Simulation summary

| Formula | System | Theory | Remark | Result |
|---|---|---|---|---|
| amorphous In-Ga oxide (In:Ga = 1:1) | O atom (bonded to 3 In at 2.05 to 2.22 Å), defect-free, quenched sample 6 | r2SCAN with semicore states | such values missed their lab check; a learned potential made the glass | ¹⁷O NMR quadrupolar coupling parameter C_Q -3.89 MHz |
| amorphous In-Ga-Zn oxide (In:Ga:Zn = 10:1:1) | O atom (bonded to 3 In; 2.26 Å from the defect) at an O vacancy holding two H (charge +2; as one H on metal and a hydroxyl; the missing O was bonded to 2 In and 1 Ga; nearest metals Ga at 1.8 Å, In at 2.0 Å, In at 2.3 Å, In at 3.2 Å and In at 3.5 Å) | DFT-r2SCAN | such values missed their lab check; a learned potential made the glass | ¹⁷O NMR quadrupolar coupling parameter C_Q 4.03 MHz; η (EFG) 0.84 |
| amorphous In-Ga-Zn oxide (In:Ga:Zn = 2:3:1) | O atom (bonded to 1 In and 2 Ga; 3.48 Å from the defect) at an O vacancy (charge +2; the missing O was bonded to 2 Ga and 1 Zn; nearest metals Ga at 1.7 Å, Ga at 2.3 Å, Zn at 2.5 Å, Ga at 3.4 Å and Zn at 3.7 Å) | DFT-r2SCAN | such values missed their lab check; a learned potential made the glass; includes a lasting rearrangement of the glass | ¹⁷O NMR quadrupolar coupling parameter C_Q -4.07 MHz; η (EFG) 0.66 |
| a-InGaO (In:Ga = 1:5) | O atom (bonded to 1 In and 2 Ga; 2.62 Å from the defect) at interstitial H (charge +1; as a hydroxyl; nearest metals Ga at 2.3 Å, Ga at 2.5 Å, Ga at 2.7 Å, In at 2.9 Å and In at 3.1 Å) | LAK on r2SCAN geometries | such values missed their lab check; a learned potential made the glass | ¹⁷O NMR quadrupolar coupling parameter C_Q 6.15 MHz |
| amorphous In-Zn oxide (In:Zn = 1:5) | O atom (bonded to 3 In and 1 Zn; 3.58 Å from the defect) at interstitial H (charge -1; as H on metal; nearest metals In at 1.8 Å, Zn at 2.7 Å, In at 2.8 Å, Zn at 2.9 Å and Zn at 2.9 Å) | DFT-r2SCAN | such values missed their lab check; a learned potential made the glass; usually not the lowest form at this charge; includes a lasting rearrangement of the glass | ¹⁷O NMR quadrupolar coupling parameter C_Q 2.70 MHz; η (EFG) 0.58 |
| non-crystalline In–Ga–Zn oxide with [In]:[Ga]:[Zn] = 1:4:1 | O atom (bonded to 1 In and 2 Ga at 1.84 to 2.12 Å), defect-free quenched configuration #5 | r2SCAN with semicore states | such values missed their lab check; a learned potential made the glass | ¹⁷O NMR quadrupolar coupling parameter C_Q 5.73 MHz |
| a-GaZnO (Ga:Zn = 1:5) | O atom (neighbours Zn at 1.82 Å (which has 3 O), Zn at 1.98 Å (4 O), Zn at 2.03 Å (4 O), Zn at 2.03 Å (4 O); 3.03 Å from the defect) at an O vacancy (charge +2; the missing O was bonded to 5 Zn; nearest metals Zn at 2.3 Å, Zn at 2.3 Å, Zn at 2.4 Å, Zn at 2.6 Å and Zn at 2.7 Å) | DFT-r2SCAN | such values missed their lab check; a learned potential made the glass; includes a lasting rearrangement of the glass | ¹⁷O NMR quadrupolar coupling parameter C_Q 3.19 MHz; η (EFG) 0.22 |
| amorphous Ga-Zn oxide (Ga:Zn = 1:2) | O atom (bonded to 2 Ga and 1 Zn; 3.31 Å from the defect) at interstitial H (charge +1; as a hydroxyl; nearest metals Ga at 2.5 Å, Zn at 2.6 Å, Zn at 2.7 Å, Ga at 2.8 Å and Zn at 3.0 Å) | HSE06 on r2SCAN geometries | such values missed their lab check; a learned potential made the glass; includes a lasting rearrangement of the glass; the sign means little, as η is near 1 | ¹⁷O NMR quadrupolar coupling parameter C_Q -5.37 MHz |
| amorphous In-Ga-Zn oxide (In:Ga:Zn = 1:2:1) | O atom (bonded to 1 In, 1 Ga and 1 Zn; 3.28 Å from the defect) at interstitial H (charge -1; as H on metal; nearest metals Ga at 1.6 Å, Zn at 2.1 Å, In at 2.8 Å, Zn at 3.0 Å and Zn at 3.2 Å) | HSE06 on r2SCAN geometries | such values missed their lab check; a learned potential made the glass; usually not the lowest form at this charge | ¹⁷O NMR quadrupolar coupling parameter C_Q 5.46 MHz |
| a-InZnO (In:Zn = 1:3) | O atom (bonded to 4 Zn at 1.88 to 1.99 Å) (the lower in coupling of 2 such), defect-free quenched configuration #6 | LAK on r2SCAN geometries | such values missed their lab check; a learned potential made the glass | ¹⁷O NMR quadrupolar coupling parameter C_Q -1.42 MHz |
| amorphous In-Zn oxide (In:Zn = 5:1) | O atom (bonded to 4 In at 2.13 to 2.31 Å), defect-free, quenched sample 5 | LAK on r2SCAN geometries | such values missed their lab check; a learned potential made the glass | ¹⁷O NMR quadrupolar coupling parameter C_Q 3.25 MHz |
| non-crystalline In–Ga–Zn oxide with [In]:[Ga]:[Zn] = 1:3:2 | O atom (bonded to 2 In, 1 Ga and 1 Zn; 3.37 Å from the defect) at an O vacancy (charge +2; the missing O was bonded to 2 Ga; nearest metals Ga at 1.6 Å, Ga at 2.7 Å, Zn at 2.8 Å, Ga at 3.1 Å and In at 3.5 Å) | LAK on r2SCAN geometries | such values missed their lab check; a learned potential made the glass; includes a lasting rearrangement of the glass | ¹⁷O NMR quadrupolar coupling parameter C_Q -3.61 MHz |
| a-GaZnO (Ga:Zn = 1:1) | O atom (bonded to 1 Ga and 3 Zn; 2.89 Å from the defect) at interstitial H (charge +1; as a hydroxyl; nearest metals Zn at 2.4 Å, Zn at 2.4 Å, Zn at 2.4 Å, Zn at 2.7 Å and Ga at 2.7 Å) | HSE06 on r2SCAN geometries | such values missed their lab check; a learned potential made the glass | ¹⁷O NMR quadrupolar coupling parameter C_Q 3.71 MHz |
| a-InZnO (In:Zn = 1:2) | O atom (bonded to 4 Zn; 3.32 Å from the defect) at interstitial H (charge -1; as a hydroxyl; nearest metals Zn at 2.3 Å, Zn at 2.4 Å, In at 2.8 Å, Zn at 3.0 Å and In at 3.0 Å) | DFT-r2SCAN | such values missed their lab check; a learned potential made the glass; it may ionize in a larger cell; metals trap two of the electrons, and in HSE06 such forms are almost never as stable as charge +1 | ¹⁷O NMR quadrupolar coupling parameter C_Q 2.44 MHz; η (EFG) 0.69 |
| amorphous-phase InGaZnO4 | O atom (bonded to 3 Ga; 2.76 Å from the defect) at an O vacancy with one H 2.3 Å away (charge -1; as H on metal; the missing O was bonded to 1 In and 2 Ga; the metals nearest to the vacant site are Ga at 1.5 Å, Zn at 1.6 Å, Zn at 2.3 Å, Ga at 2.5 Å and Ga at 3.0 Å) | DFT-r2SCAN | such values missed their lab check; a learned potential made the glass; metals trap two of the electrons, and in HSE06 such forms are almost never as stable as charge +1 | ¹⁷O NMR quadrupolar coupling parameter C_Q 4.99 MHz; η (EFG) 0.28 |
| a-InGaO (In:Ga = 2:1) | O atom (bonded to 2 In and 2 Ga; to 1 In and 2 Ga without the defect; 2.94 Å from the defect) at an O vacancy holding one H (charge +1; as H on metal; the missing O was bonded to 2 In and 2 Ga; nearest metals Ga at 1.8 Å, Ga at 2.6 Å, In at 2.7 Å, Ga at 3.5 Å and Ga at 3.5 Å) | HSE06 on r2SCAN geometries | such values missed their lab check; a learned potential made the glass; includes a lasting rearrangement of the glass | ¹⁷O NMR quadrupolar coupling parameter C_Q -2.27 MHz |